First-principles data

We ran GGA-PBEsol on UIrSi in Pnma and found that its DOS near EF (about ±0.4 eV) is 1.712 states/eV per atom, its spin polarisation in the vicinity of the Fermi level is 41.94 % and its largest local spin magnetic moment μ_spin is 0.962 μ_B.
When Zn2SSe in Pm is calculated with PET-OMat-S (machine-learned potential), the E_f is -0.75 eV atom⁻¹.
When BaLaFeTiO6 in I-4, no. 82 is calculated with r²SCAN (remark: not the ground state), the D_calc is 6.341 g/cm³, the mean NN distance is 2.105 angstrom, the lattice parameter a is 5.578 angstrom, the cell parameter along the c axis is 8.011 angstrom and the mean bond length between the Ti site and its 6 nearest neighbours is 1.972 angstrom.
We ran r²SCAN on La4Zr3TiBi2Sb2 in C2, no. 5 and found that its atomic volume is 28.7 A^3/atom.
When Cs2PbTe2 in Ibam, no. 72 (biaxial ε∥ = -2.4%, (001) plane) is calculated with evGW@r2SCAN, the calculated direct band gap is 2.818 eV.
When ferroelectric orthorhombic zirconia (under biaxial strain of +3% in the (010) plane, other dimensions fixed) is calculated with revTPSS, the reciprocal of the direction-averaged inverse hole effective mass is 2.306 m_e.
When RbRaF6 in P3, no. 143 is calculated with GGA-PBEsol, the atomic volume is 17.5 A^3/atom.
We ran HSE12s on Pd3Se4 in Fd-3m, no. 227 and found that its DOS near EF (about ±0.4 eV) is 0.348 states/eV per atom.
We ran WC on a sheet of WMoS3Se (+1% uniaxial strain in its plane, at right angles to a shortest lattice vector) (remark: doubtful) and found that its E_vac − E_CBM is 4.29 eV.
We ran GW (G0W0@r2SCAN) on CsRb2MnO4 in I-4 (on the lattice of CsRb2ReO4) and found that its calculated energy gap is 3.24 eV.
When LaYSiN2O2 in P3m1, no. 156 is calculated with RPA@r2SCAN, the E_f is -2.07 eV atom⁻¹.
We ran PET-OMat-S (machine-learned potential) on Co2VSi2 in I4/mmm and found that its lowest zone-center optical phonon frequency (negative if imaginary) is 116.0 cm^-1.